Simulation summary

RbAuF₄ (Immm) / DFT-r2SCAN / mean electronic relative permittivity: 2.458 / long-wavelength refractive index (mean over directions): 1.568
NbPd (Pmma) / DFT-HSE06 (remark: without LO-TO splitting) / top optical phonon: 219 cm-1
Rb2InBiI6 (R3) / optB88-vdW / volume: 48.9 Å³/atom
Hf2NSe (P63/mmc) / DFT-r2SCAN / volume: 15.4 Å³/atom
ZrS3 (P21/m), -1.5% uniaxial strain along [010] / r2SCAN+D3(BJ) / longest distance from Zr to its first shell of neighbours: 2.725 Å / mean transverse strain: 0.367 %
CsGaTe₂ (C2/c) / PET-OMAD-S (machine-learned potential) / energy of formation: -0.70 eV/atom
GaAlAsBi (P3m1), on the lattice of GaAlAsSb / DFT-HSE06 / density of states within about 0.2 eV of the Fermi level: 0.027 states/eV per atom
Hg₂ZnSeTe₂ (Imm2), -3.6% uniaxial strain along [100], other dimensions held / SOGGA11 (remark: without LO-TO splitting) / top optical phonon: 179 cm-1
chalcopyrite ZnSiP₂ (I4̄2d) / vdW-DF / volume: 20.5 Å³/atom
Au₂SnGeBr₆ (R3̄) / DFT-HSE06 / calculated band gap: 1.87 eV
Ta₂NbSi (Ama2), +1% biaxial strain in the (010) plane / DFT-PBEsol / volume: 16.4 Å³/atom
HfSe₂ (R3̄m), at 0.5 GPa / r2SCAN+D3(BJ) (remark: without LO-TO splitting) / top optical phonon: 223 cm-1
MgY₃N (Pm3̄m), -3% biaxial strain in the (001) plane / rMGGAC / calculated band gap: 0.00 eV
ZnAl₂SiO₆ (R3) / DFT-r2SCAN / density: 4.653 g/cm³ / mean distance to the nearest neighbour: 1.824 Å / lattice constant a: 4.793 Å / lattice constant c: 13.10 Å / mean distance from the Si site to its 6 nearest neighbours: 1.800 Å
Cd₂Zn₃S₂Se₃ (R3m), +1% biaxial strain in the (11-20) plane / DFT-r2SCAN / volume: 24.0 Å³/atom
Sr₂Cu₂SSeF₂ (P4mm) / DFT-HSE06 / calculated smallest direct gap: 2.693 eV